Calculated properties

Within PBEsol with the coupling to phonons, Ti₆PtGe (titanium platinum germanide) (space group Pm-3, No. 200) is found to have a Sommerfeld coefficient γ of 35.22 mJ/(mol K²).